Computed values

## CuHfNS [R-3m]
PET-OMat-S (machine-learned potential) results
lowest zone-center optical phonon frequency (negative if imaginary): 71.80 cm-1

## monoclinic C10H10I4N2Pt [C2/m]
PET-MAD-S 1.6+D3(BJ) (machine-learned potential) results
lowest zone-center optical phonon frequency (negative if imaginary): 31.62 cm-1

## tetragonal BiAsS4 [I-4]
DFT (PBEsol) results
lowest zone-center optical phonon frequency (negative if imaginary): 38.37 cm-1

## hexagonal Ag2NiCo [P-6m2]
SevenNet-l3i5 (machine-learned potential) results
lowest zone-center optical phonon frequency (negative if imaginary): 32.71 cm-1

## PuIr3B2 [P6/mmm]
DFT-LDA results
lowest zone-center optical phonon frequency (negative if imaginary): 86.78 cm-1

## cubic PbHgSrBa [F-43m]
BEEF-vdW results
lowest zone-center optical phonon frequency (negative if imaginary): 42.68 cm-1

## rhombohedral Mn3CrRe2 [R-3m]
r2SCAN meta-GGA results
lowest zone-center optical phonon frequency (negative if imaginary): 95.25 cm-1

## cubic SnGe5N8 [F-43m]
PET-OMAD-S (machine-learned potential) results
lowest zone-center optical phonon frequency (negative if imaginary): 149.4 cm-1